Computed values

- SiSe2 (silicon(IV) selenide) [I4/mcm, No. 140]: r2SCAN+rVV10 closest Si–Se contact distance 2.28 angstrom
- NpFe2Ge2 [C2/m]: DFT-r2SCAN volume 17 Å^3/atom
- CaLaRh5As2 [P4/mmm, No. 123]: DFT-r2SCAN EFG Vzz (Ca) -3.29 ×10²¹ V/m², quadrupole asymmetry parameter for calcium 0.00, modulus of the calcium nuclear quadrupole coupling e²Qq/h 3.25 MHz, highest-frequency Ca NQR line 0.696 MHz, EFG Vzz (La) -5.99 ×10²¹ V/m², quadrupole asymmetry parameter for lanthanum 0.00
- V2Te3 [R-3c, No. 167]: DFT-r2SCAN DOS at the Fermi level 0.74 per eV per atom